Simulation summary

crystal; space group; theory; volume [Å³ per atom]
Sb8Te3; R-3m; r²SCAN+D4; 33.7
TmLuO2(O2); P21/m; r2SCAN; 12.2
Ti5NaO4; P63mc; r²SCAN+rVV10; 11.3
In26MoP26Cl; R3m; r²SCAN+rVV10; 25.6
IrAl16Ga8In7O48; P1; HSE06; 11.6
LaGaF; R-3m; r²SCAN+rVV10; 20.3
UAg2O4; Cmce; r2SCAN; 14.7
Co2BaP4; I4/mmm; r2SCAN; 17.2